ordered In0.375Ga0.5Al0.125As (space group Cm, monoclinic), neutral In monovacancy (V_In) (site 2 of 3), 32-atom cell, from the pure elements by vdW-DF2 (remark: doubtful: it includes the strain energy of another functional's geometry) -> E_f 1.4 eV
AlAu4Mg2Sc (space group R-3m, rhombohedral), neutral Sc monovacancy (V_Sc), 32-atom cell, from the pure elements by PET-MAD-S 1.6 (machine-learned potential) -> E_f 2.4 eV
Ge3Sb2Se3Te3 (space group P1), neutral Te vacancy (next to 6 Sb), 33-atom cell, from the pure elements by PBEsol (remark: doubtful: it includes the strain energy of another functional's geometry) -> E_f 1.5 eV
FrK2NbO4 (space group I-42m), neutral Fr vacancy, 32-atom cell, from the pure elements by HSE06 (remark: doubtful: it includes the strain energy of another functional's geometry) -> E_f 4.6 eV
OTi5 (space group C2/c, monoclinic), neutral O monovacancy (V_O), 36-atom cell, Ti-rich by SG4 (remark: doubtful: it includes the strain energy of another functional's geometry) -> E_f 0.2 eV
S4SiSr2 (space group Ama2, orthorhombic), neutral Si monovacancy (V_Si), 28-atom cell, from the pure elements by r²SCAN+D3(BJ)-ATM -> E_f 5.0 eV
NO2Ti6 (space group P-31m, trigonal), neutral interstitial O (O_i), 27-atom cell, from the pure elements by SCAN+rVV10 (remark: doubtful: it includes the strain energy of another functional's geometry) -> E_f -5.2 eV
Sr5Tl3 (space group Fmmm), neutral Sr vacancy (site 1 of 3), 32-atom cell, Tl-rich by AM05 (remark: doubtful: it includes the strain energy of another functional's geometry) -> E_f 1.1 eV
InN7Sc5Y (space group R3m, rhombohedral), neutral Y antisite on the Sc site (Y_Sc) (site 2 of 5), 42-atom cell, from the pure elements by PET-OMat-S (machine-learned potential) -> E_f 0.6 eV
Ba2InTe4 (space group P2_1/m, monoclinic), neutral In antisite on the Te site (In_Te) (site 2 of 3), 28-atom cell, from the pure elements by LDA (remark: doubtful: it includes the strain energy of another functional's geometry) -> E_f 1.8 eV
Si5Sn (space group P3m1, trigonal), neutral Si antisite on the Sn site (Si_Sn) (site 2 of 2), 36-atom cell, Sn-rich by HSE06 (remark: doubtful: it includes the strain energy of another functional's geometry) -> E_f -0.8 eV
F2O6P2Te (space group P-3, trigonal), neutral F monovacancy (V_F), 33-atom cell, from the pure elements by SevenNet-0+D3(BJ) (machine-learned potential) -> E_f 3.5 eV